Computed values

compound, case, theory, remark, result
tetragonal rutile stannic oxide, "point defect Cr_Sn, charge +1, spin 1/2, about D2h symmetry", HSE06, the ground state is unsure, total spin population on the Cr atoms 1.32 electrons; total spin population on the O atoms -0.36 electrons; total spin population on the Sn atoms 0.04 electrons
anatase titania, "point defect Cr_Ti, +2 charge state, spin-1, near-Cs symmetry", DD-PBE0 on HSE06 geometries, "a lower, rearranged state exists; the ground state is unsure", total spin population on the Cr atoms 1.04 electrons; total spin population on the O atoms 0.97 electrons; total spin population on the Ti atoms -0.01 electrons